Calculated properties

Calculations on the reaction HBr(g) → Br(surface) + 1/2 H2(g) on RuAl(110) + 1.0 Br/nm² (adsorbed on the bare surface) (1.00 nm² cell) with r2SCAN+rVV10 (remark: this method missed its lab check; r2SCAN+rVV10's magnetism here may be an artefact) yield a mean energy change of the reaction on going from zero to this coverage of -1.83 eV.
With rev-vdW-DF2//r2SCAN+rVV10, we obtain for the reaction 1/2 H2(g) → H(surface) on initially clean Si(111)-(2×2) adatom–rest-atom surface after adsorption of 1.3 H atoms per nm² (1.53 nm² cell) (remark: r2SCAN+rVV10 missed its lab check on metals) a mean energy change of the reaction on going from zero to this coverage of -0.76 eV.
Calculations on the reaction HF(g) → HF(surface, split or whole) on initially bare amorphous HfO$_{2}$ surface at an adsorbed HF coverage of 0.8 nm⁻² (1.20 nm² cell) with rev-vdW-DF2//r2SCAN+rVV10 (remark: not checked against measurements; one patch of a glass that a learned potential made) yield a mean energy change of the reaction on going from zero to this coverage of -2.58 eV.
Calculations on the reaction 1/2 Cl2(g) → Cl(surface) on initially clean Ru(0001) after adsorption of 11.9 Cl atoms per nm² (0.76 nm² cell) with rev-vdW-DF2//r2SCAN+rVV10 (remark: r2SCAN+rVV10 missed its lab check) yield a mean energy change of the reaction on going from zero to this coverage of -1.84 eV and an average ΔE of reaction over the coverage range from 7.9 per nm² to the present coverage of -1.05 eV.
Calculations on the reaction HF(g) → HF(surface, split or whole) on initially uncovered monoclinic-phase ZrO$_{2}$ ($\bar{1}$11) facet following adsorption of 10.5 HF per square nanometre (1.33 nm² cell) with rev-vdW-DF2//r2SCAN+rVV10 (remark: not checked against measurements; a rebuilt layer, which a real surface needn't reach) yield a mean energy change of the reaction on going from zero to this coverage of -1.34 eV and an average ΔE of reaction over the coverage range from 6.8 per nm² to the present coverage of -0.83 eV.
Calculations on the reaction O(surface) + 2 HBr(g) → 2 Br(surface) + H2O(g) on initially bare In$_{2}$O$_{3}$(111) slab in the bixbyite structure with 1.7 O/nm² removed and 2 Br added in place of each (1.78 nm² cell) with RPBE//r2SCAN+rVV10 (remark: not checked against measurements) yield a mean energy change of the reaction on going from zero to this coverage of -2.29 eV and an average ΔE of reaction over the coverage range from 0.6 per nm² to the present coverage of -2.17 eV.
Calculations on the reaction H2O(g) → O(surface) + H2(g) on initially clean Cu(100) after adsorption of 7.9 O atoms per nm² (1.01 nm² cell) with RPBE//r2SCAN+rVV10 (remark: r2SCAN+rVV10 missed its lab check) yield a mean energy change of the reaction on going from zero to this coverage of 1.06 eV.
With RPBE//r2SCAN+rVV10, we obtain for the reaction H(g) → H(surface) on 4H-SiC(0001), with one H on each top Si atom, after adsorbing 8.1 H per nm² (0.98 nm² cell) (remark: r2SCAN+rVV10 missed its lab check on metals; a rebuilt layer, which a real surface needn't reach; on the hexagonally stacked one of this polytype's two terraces) a mean energy change of the reaction on going from zero to this coverage of -2.14 eV.
With rev-vdW-DF2//r2SCAN+rVV10, we obtain for the reaction 1/2 Br2(g) → Br(surface) on initially clean Al(111) after adsorption of 14.5 Br atoms per nm² (0.83 nm² cell) (remark: r2SCAN+rVV10 missed its lab check; a rebuilt layer, which a real surface needn't reach) a mean energy change of the reaction on going from zero to this coverage of -1.70 eV and an average ΔE of reaction over the coverage range from 10.9 per nm² to the present coverage of -1.45 eV.
Calculations on the reaction HCl(g) → HCl(surface, split or whole) on rearranged model of NH$_{2}$- and NH-bearing amorphous Si$_{3}$N$_{4}$ with HCl adsorbed at an areal density of 6.9 nm⁻² (1.16 nm² cell) with r2SCAN+rVV10 (remark: not checked against measurements; a rebuilt layer, which a real surface needn't reach; its edge-sharing tetrahedra may be unusually reactive; one patch of a glass that a learned potential made) yield a mean energy change of the reaction on going from zero to this coverage of -1.37 eV and an average ΔE of reaction over the coverage range from 5.2 per nm² to the present coverage of -0.98 eV.
With r2SCAN+rVV10, we obtain for the reaction 1/2 F2(g) → F(surface) on initially clean W(110) after adsorption of 4.7 F atoms per nm² (0.85 nm² cell) (remark: this method missed its lab check) a mean energy change of the reaction on going from zero to this coverage of -4.19 eV and an average ΔE of reaction over the coverage range from 3.5 per nm² to the present coverage of -4.18 eV.
Calculations on the reaction 1/2 O2(g) → O(surface) on O-covered Ge(100) at 3.1 O atoms/nm², starting from the clean p(2×2) buckled-dimer surface (1.28 nm² cell) with rev-vdW-DF2//r2SCAN+rVV10 (remark: r2SCAN+rVV10 missed its lab check on metals; a rebuilt layer, which a real surface needn't reach) yield a mean energy change of the reaction on going from zero to this coverage of -2.62 eV and an average ΔE of reaction over the coverage range from 1.6 per nm² to the present coverage of -2.80 eV.
Calculations on the reaction O(g) → O(surface) on monolayer MoS$_{2}$ + 8.6 O/nm² adsorbed (1.40 nm² cell) with HSE06//r2SCAN+rVV10 (remark: not checked against measurements; a rebuilt layer, which a real surface needn't reach) yield a mean energy change of the reaction on going from zero to this coverage of -3.68 eV.
With HSE06//r2SCAN+rVV10, we obtain for the reaction HF(g) → HF(surface, split or whole) on HF-adsorbed fluorinated w-ZnO(10$\bar{1}$0) (rearranged, with surface F, 0.7 HF/nm²) (1.34 nm² cell) (remark: not checked against measurements; a rebuilt layer, which a real surface needn't reach) a mean energy change of the reaction on going from zero to this coverage of -1.11 eV.
Calculations on the reaction NH2(surface) + HF(g) → F(surface) + NH3(g) on AlN(10-10), with one NH2 on each top Al and one H on each top N, after replacing 4.3 NH2 per nm² by F (0.93 nm² cell) with RPBE//r2SCAN+rVV10 (remark: not checked against measurements) yield a mean energy change of the reaction on going from zero to this coverage of -1.46 eV and an average ΔE of reaction over the coverage range from 2.2 per nm² to the present coverage of -1.35 eV.
Calculations on the reaction N(surface) + 3 HCl(g) → 3 Cl(surface) + NH3(g) on initially bare TiN(111), ending in Ti, after replacing 3.2 N per nm² by 3 Cl each (0.93 nm² cell) with RPBE//r2SCAN+rVV10 (remark: not checked against measurements; its electronic state is in doubt; r2SCAN+rVV10's magnetism here may be an artefact) yield a mean energy change of the reaction on going from zero to this coverage of -4.46 eV and an average ΔE of reaction over the coverage range from 1.1 per nm² to the present coverage of -4.09 eV.
Calculations on the reaction O(surface) + Cl2(g) → 2 Cl(surface) + 1/2 O2(g) on (0001)-oriented α-quartz SiO$_{2}$ with 2 Cl in place of each of 2.8 O atoms per nm² of its originally bare, siloxane-bridged surface (1.44 nm² cell) with HSE06//r2SCAN+rVV10 (remark: not checked against measurements; a rebuilt layer, which a real surface needn't reach) yield a mean energy change of the reaction on going from zero to this coverage of 1.04 eV.
Calculations on the reaction 1/2 Br2(g) → Br(surface) on NiSi(010) (Pnma, b < a and b < c) with 3.5 Br atoms per nm² adsorbed on the clean surface (1.13 nm² cell) with RPBE//r2SCAN+rVV10 (remark: not checked against measurements; a rebuilt layer, which a real surface needn't reach; the starting surface has a lower form) yield a mean energy change of the reaction on going from zero to this coverage of -1.52 eV and an average ΔE of reaction over the coverage range from 0.9 per nm² to the present coverage of -1.47 eV.
With rev-vdW-DF2//r2SCAN+rVV10, we obtain for the reaction 1/2 O2(g) → O(surface) on NiAl(110) + 17.3 O/nm² (adsorbed on the bare surface) (0.92 nm² cell) (remark: r2SCAN+rVV10 missed its lab check; a rebuilt layer, which a real surface needn't reach; r2SCAN+rVV10's magnetism here may be an artefact) a mean energy change of the reaction on going from zero to this coverage of -4.07 eV and an average ΔE of reaction over the coverage range from 13.0 per nm² to the present coverage of -4.47 eV.
Calculations on the reaction H(g) → H(surface) on initially clean Ir(100) after adsorption of 13.6 H atoms per nm² (1.18 nm² cell) with RPBE//r2SCAN+rVV10 (remark: r2SCAN+rVV10 missed its lab check) yield a mean energy change of the reaction on going from zero to this coverage of -2.82 eV.
With RPBE//r2SCAN+rVV10, we obtain for the reaction HF(g) → HF(surface, split or whole) on TiO$_{2}$(101) (anatase, initially bare) after HF adsorption to a surface coverage of 3.4 per square nanometer (1.16 nm² cell) (remark: not checked against measurements; a rebuilt layer, which a real surface needn't reach) a mean energy change of the reaction on going from zero to this coverage of -0.78 eV and an average ΔE of reaction over the coverage range from 2.6 per nm² to the present coverage of -0.89 eV.
Calculations on the reaction HF(g) → HF(surface, split or whole) on rearranged form of amorphous InGaZnO4 with OH, after adsorbing 1.7 HF per nm² (1.16 nm² cell) with r2SCAN+rVV10 (remark: not checked against measurements; a rebuilt layer, which a real surface needn't reach; one patch of a glass that a learned potential made) yield a mean energy change of the reaction on going from zero to this coverage of -1.58 eV and an average ΔE of reaction over the coverage range from 0.9 per nm² to the present coverage of -1.56 eV.
Calculations on the reaction N(surface) + 3/2 Cl2(g) → 3 Cl(surface) + 1/2 N2(g) on initially bare GaN(10$\bar{1}$0) with 4.1 N per nm² removed and 3 Cl put in place of each (0.99 nm² cell) with r2SCAN+rVV10 (remark: not checked against measurements; a rebuilt layer, which a real surface needn't reach) yield a mean energy change of the reaction on going from zero to this coverage of -5.60 eV.
With rev-vdW-DF2//r2SCAN+rVV10, we obtain for the reaction HCl(g) → HCl(surface, split or whole) on α-Al$_{2}$O$_{3}$(0001) following HCl adsorption on the bare surface to θ = 10.2 nm⁻² (1.37 nm² cell) (remark: not checked against measurements; a rebuilt layer, which a real surface needn't reach) a mean energy change of the reaction on going from zero to this coverage of -1.16 eV and an average ΔE of reaction over the coverage range from 7.3 per nm² to the present coverage of -0.44 eV.
Calculations on the reaction HBr(g) → Br(surface) + 1/2 H2(g) on initially clean Mo(110) after adsorption of 4.8 Br atoms per nm² (0.84 nm² cell) with r2SCAN+rVV10 (remark: this method missed its lab check) yield a mean energy change of the reaction on going from zero to this coverage of -2.55 eV.
Calculations on the reaction HF(g) → F(surface) + 1/2 H2(g) on initially bare Si0.5Ge0.5(100), with buckled dimers (p(2×2)), after adsorbing 13.1 F per nm² (1.23 nm² cell) with HSE06//r2SCAN+rVV10 (remark: r2SCAN+rVV10 missed its lab check on metals; a rebuilt layer, which a real surface needn't reach; one random arrangement of the alloy) yield a mean energy change of the reaction on going from zero to this coverage of -1.36 eV.
Calculations on the reaction HCl(g) → HCl(surface, split or whole) on rearranged form of bare β-Ga2O3(010), after adsorbing 5.1 HCl per nm² (1.37 nm² cell) with RPBE//r2SCAN+rVV10 (remark: not checked against measurements; a rebuilt layer, which a real surface needn't reach) yield a mean energy change of the reaction on going from zero to this coverage of -1.26 eV and an average ΔE of reaction over the coverage range from 2.9 per nm² to the present coverage of -0.55 eV.